First-principles data

Task: estimate the scalar-relativistic CCSD(T) result for an isolated Ru⁰–Pb⁰ atom pair (lowest state found, impact parameter b = 0, vs. Ecm) (remark: not checked against measurements; lacks spin-orbit coupling, which matters here; a point of its curve is missing).
Answer: classical turning point at 10 eV 1.753 angstrom

Task: estimate the r2SCAN result for a Ga atom (bonded to 4 O; 2.98 Å from the defect) at two interstitial H from a split H2 (charge 0; as one H on metal and a hydroxyl; the metals nearest to either H are In at 1.9 Å, Zn at 2.4 Å, Zn at 2.4 Å, Zn at 2.5 Å and Zn at 2.5 Å) in amorphous In-Ga-Zn oxide (In:Ga:Zn = 2:1:2) (remark: not checked against measurements; a learned potential made the glass; with the core hole its sign may differ).
Answer: initial-state ΔBE(Ga 1s) vs. the Ga mean in the defect-free film -0.28 eV and initial-state chemical shift of the Ga 1s XPS binding energy from the same atom's defect-free value 0.03 eV

Task: estimate the dielectric-dependent r²SCAN hybrid on r²SCAN geometries result for S substituting for N at a c-type threading screw dislocation (TSD) in AlN in P6_3mc (screw dislocation, b = [0001], line parallel to b, lowest-energy core configuration found, 1 defect per 10.0 Å of dislocation length) (remark: the same calculation in r2SCAN missed its lab check in Si).
Answer: defect–dislocation binding energy for q = +1, positive for attraction 3.21 eV

Task: estimate the TASK on r²SCAN geometries result for rutile GeO2 (P42/mnm) with Cl/(Cl+O) = 3.12% (2.2×10²¹ cm⁻³) (periodic dopants in the neutral charge state, lattice vectors of the r2SCAN-relaxed undoped host, spin-orbit effects omitted) (remark: not checked against measurements).
Answer: relative band velocity at EF (doped/undoped, with the dopant-array band-folding correction) 0.91, fraction of spectral weight remaining in the unfolded band at the Fermi surface (FS) 92 %, proportion of the band's wavefunction weight on Cl sites at E = EF 3.4 % and host band weight on the substitution site before doping (at the Fermi surface) 1.4 %

Task: estimate the LC-ωPBE-D3(BJ)/SMD//B3LYP-D4 result for neutral Zn–S bond hydrolysis in Zn(OH)(H2O)2–SH (ZnS cluster model) in water (pure-water hydrolysis, 3 explicit water molecules added) (remark: this method missed its lab check; the change with temperature is unreliable; the metal has fewer neighbors than in many solids, so may react far more easily than its film; the metal may hold too few waters; ωB97M-V's barriers on metals are below measured ones).
Answer: log10 of the reaction rate per bond in 1/s from the Eyring equation for pure water at 80 °C 2.4 and log10 of the reaction rate per bond in 1/s from the Eyring equation for pure water at 160 °C 2.5

Q: What does PBEsol give for the band of the symmetric Hf-N stretch of N bonded to two C and Hf (mixed with the rock of CH3 bonded to N; symmetric N-C stretch of CH3 bonded to N; one mode per cell) at the reacting site after the step Zn-O-H* + Hf(NMe2)4 → Zn-O-Hf(NMe2)3* + HNMe2 (earlier: ZnMe2 binds at O-H and loses Me as CH4, then H2O replaces the grafted group's Me with OH, releasing CH4) on α-cristobalite SiO2(101) with 4.9 single silanols per nm² (1.6 nm² cell) (remark: not checked against measurements; the product may have lower forms)?
A: The per-cell infrared absorption intensity for light polarized normal to the surface is 12 km/mol.

Q: What does r2SCAN give for Ti2N in P4_2/mnm (anti-rutile-type structure, in tension along [001], other stresses relaxed)?
A: The transverse strain perpendicular to the loading direction and to [100] at 30% tensile strain is -5.7 %, the transverse strain perpendicular to the loading direction and to [100] at 32.5% tensile strain is -6.2 % and the transverse strain perpendicular to the loading direction and to [100] at 35% tensile strain is -6.6 %.

Q: What does HSE06 on r²SCAN geometries give for an H that isn't a hydroxyl's at an O vacancy holding one H (charge 0; with one electron trapped on metals) in amorphous GaZnO_x (Ga/Zn = 5/1) (remark: not checked against measurements; a learned potential made the glass; such forms are almost never the stable ones; some sites may ionize in a larger cell; some sites aren't minima in HSE06)?
A: The mean isotropic hyperfine coupling constant of ¹H over the 8 sites bonded to 1 Ga and 1 Zn is 98 MHz.

Task: estimate the PBEsol on HSE06 geometries result for the nitrogen-tantalum pair (N_{O}–Ta_{Hf}) in baddeleyite-type HfO2 (+1 charge state, spin-1/2, at the O site with 3 Hf neighbors at an average distance of 2.08 Å, near-C1 symmetry) (remark: this charge is never the stable one).
Answer: total net spin on hafnium atoms 0.00 electrons, total net spin on nitrogen atoms 0.73 electrons, total net spin on oxygen atoms 0.28 electrons and total net spin on tantalum atoms -0.01 electrons

Q: What does r2SCAN give for Al on Si's site next to C on Si's site in 3C-SiC in F-43m (in its lowest form at each charge) (remark: not checked against measurements)?
A: The (0/-) thermodynamic transition level above the valence band edge is 0.23 eV, the rate of change with pressure of ET − EV for the (0/-1) level is 1 meV/GPa and the pressure coefficient of the depth of the (0/-1) charge transition level below the conduction band edge is -4 meV/GPa.

Task: estimate the r2SCAN result for MoP in P-6m2 (WC-type, (10-10)[-12-10] shear, other stress components relaxed).
Answer: stored elastic energy under 21% shear deformation 200.7 meV per atom, stored elastic energy under 22.8% shear deformation 227.6 meV per atom and stored elastic energy under 24.5% shear deformation 253.7 meV per atom

Task: estimate the PBEsol ΔSCF on HSE06 geometries result for an O atom (bonded to 2 Si at 1.62 Å with an angle of 128°; 2.2 Å from the defect's centre; 5.3 Å into the amorphous SiO2 from the interface) at a Si dangling bond (backed by three O) with added Cl (charge 0; 4.6 Å into the amorphous SiO2 from the interface) in a stack of SiO2/strained-Si0.75Ge0.25(110) (in-plane lattice constant of Si) (remark: atoms' shifts narrowly missed their lab check; one small model of the interface).
Answer: O 1s chemical shift from the average binding energy in the bulk-like region of the amorphous SiO2 in the absence of the defect 0.00 eV, O 1s core-level shift in the initial-state approximation, relative to the average for atoms inside the amorphous SiO2 in the absence of the defect 0.09 eV and screening contribution to the O 1s binding-energy shift with respect to the average inside the a-SiO2 without the defect -0.09 eV

Q: What does r²SCAN + harmonic transition-state theory give for one additional C atom incorporated in an amorphous Ta75Si25 matrix (ensemble average over cells, tunneling effects ignored) (remark: not checked against measurements; the glass itself settled at a site, which makes this unsure; a most stable site has a host atom moved to another place, and a lower one may have been missed; for H in metallic glasses such barriers are mostly above the measured ones; a learned potential made the glass; may be off by several orders of magnitude)?
A: The lg(D/(m²·s⁻¹)) at 25 °C is -50.5, the lg(D/(m²·s⁻¹)) at 100 °C is -41.7 and the lg(D/(m²·s⁻¹)) at 400 °C is -25.9.

Q: What does r²SCAN+rVV10 give for the band of the C-O stretch of CO bonded to Ru (the lower in wavenumber of 2 such; one mode per cell) at the reacting site after the step Ru(dmbd)(CO)3 → Ru(dmbd)(CO)2* + CO (dmbd = 2,3-dimethylbutadiene) on (0001)-oriented β-Si3N4 with 6.0 NH2 and 6.0 NH surface species per nm² (1.5 nm² supercell) (remark: not checked against measurements; the product may have lower forms)?
A: The per-cell infrared absorption intensity for light polarized normal to the surface is 0.1 km/mol.

Task: estimate the r2SCAN result for an O atom (bonded to 2 In, 1 Ga and 1 Zn; 2.99 Å from the defect) at an O vacancy with one H 2.5 Å away (charge -1; as H on metal; the missing O was bonded to 3 In and 1 Ga; the metals nearest to the vacant site are Ga at 1.6 Å, In at 2.1 Å, In at 2.2 Å, In at 2.4 Å and In at 3.6 Å) in amorphous InGaZnO_x (In/Ga/Zn molar ratio 10/1/1) (remark: such values missed their lab check; a learned potential made the glass; the structure isn't a minimum in HSE06; metals trap two of the electrons, and in HSE06 such forms are almost never as stable as charge +1).
Answer: NQCC C_Q for ¹⁷O -2.40 MHz and ηQ 0.38

Q: What does HSE06 ΔSCF on r²SCAN geometries give for N on O's site next to N on O's site in rhombohedral LaAlO3 in R-3c (charge 0, atom: N with 1 N at 1.67 Å, 2 Al at 1.89 to 2.10 Å and 4 La at 2.50 to 2.99 Å, part of the defect) (remark: such values missed their lab check)?
A: The N 1s BE shift referenced to the nitrogen-on-oxygen defect with charge -1 is 2.23 eV.

Q: What does r2SCAN give for a Zn atom (bonded to 4 O; 3.17 Å from the defect) at an O vacancy (charge +2; the missing O was bonded to 4 In; nearest metals In at 2.0 Å, In at 2.5 Å, In at 2.9 Å, In at 3.0 Å and Zn at 3.2 Å) in amorphous In-Zn oxide (In:Zn = 5:1) (remark: such values missed their lab check; a learned potential made the glass; includes a lasting rearrangement of the glass)?
A: The ⁶⁷Zn C_Q is 19.3 MHz and the ηQ is 0.73.

Q: What does HSE06 give for the zinc-fluorine pair (Zn_{Ga}–F_{i}) in wurtzite GaN (charge -1, spin 1/2, about Cs symmetry, nucleus: Ga with 4 N at 1.94 to 1.95 Å, 4.14 Å from the atom with the most spin, mean of 2 alike) (remark: the isotropic part lacks core polarization)?
A: The smallest-magnitude principal value of the ⁶⁹Ga hyperfine tensor is -0.29 MHz, the ⁶⁹Ga principal hyperfine coupling constant (second largest in magnitude) is -4.76 MHz and the principal value of A(⁶⁹Ga) with the greatest magnitude is -5.17 MHz.

Q: What does HSE06 give for the nitrogen-hydrogen pair (N_{O}–H_{i}) in cubic Y2O3 in Ia-3 (charge +1, spin 1/2, about C1 symmetry, nucleus: H with 1 N at 1.04 Å and 3 Y at 2.43 to 2.66 Å, part of the defect, 1.04 Å from the atom with the most spin) (remark: this charge is never the stable one)?
A: The isotropic ¹H HFCC a_iso is -45.3 MHz, the ¹H anisotropic hyperfine constant b (A∥ = a + 2b) is 24.7 MHz, the net unpaired spin inside the atomic Voronoi polyhedron is 0.047 electrons, the site-projected net spin of s character (PAW sphere) is -0.011 electrons and the l = 1 component of the spin population in the atom's PAW sphere is 0.007 electrons.

Q: What does HSE06+rVV10 on r²SCAN+rVV10 geometries give for a single Cd adatom on suspended graphene containing a divacancy with its 4 edge atoms alternately replaced by N and O (remark: not checked against measurements)?
A: The cross-layer diffusion barrier starting at the landing site is 1.19 eV.

Task: estimate the DD-PBE0 on HSE06 geometries result for boron-site chromium (Cr_{B}) in c-BN (charge 0, spin 3/2, about C2v symmetry, nucleus: B with 4 N at 1.53 to 1.59 Å, 2.55 Å from the atom with the most spin, mean of 4 alike).
Answer: isotropic ¹¹B hyperfine coupling constant 4.01 MHz, A_dip(¹¹B) (A∥ = A_iso + 2A_dip) 1.48 MHz, ¹¹B nuclear quadrupole coupling eQV_zz/h 0.36 MHz and net unpaired spin inside the atomic Voronoi polyhedron 0.010 electrons

Q: What does BEEF-vdW + harmonic transition-state theory on rescaled rev-vdW-DF2 geometries and vibrations give for outward hopping of F at the Si termination of Mo3Si(110) (F_sub → F_ads between lowest-energy sites, starting depth ≤ 2.15 Å, weakest-bound of 7 adatoms per cell (10.3 nm⁻²), the rest coadsorbed) (remark: not checked against measurements; the saddle leads to a state with another adatom moved)?
A: The log10 k (k in s⁻¹) at 200 °C is 11.0, the log10 k (k in s⁻¹) at 300 °C is 11.3 and the log10 k (k in s⁻¹) at 400 °C is 11.6.

Q: What does PBEsol give for rock salt AlN with B on 16.7% of the cation sites and Lu on 16.7% of the cation sites (stress-free, one quasi-random Al32B8Lu8N48 cell) (remark: the same calculation in r2SCAN+rVV10 missed its lab check)?
A: The relative energy (wurtzite phase = 0) is 261.8 meV per formula unit.

Task: estimate the r²SCAN on r²SCAN+rVV10 geometries result for a Si atom (bonded to 3 Cl and Si, and to N of the surface) of intact adsorbed Si2Cl6 on NH2/H-terminated Si(100)-(2×1) (one of each per dimer, all NH2 on the same side of the dimer row) (0.85 nm⁻² coverage).
Answer: ground-state QTAIM charge of Si 2.40 e, Si Bader charge (core-hole state, incl. hole charge) 1.36 e and increase in the adsorbate's Bader electron population with the core hole (an overestimate of the charge transfer) 0.35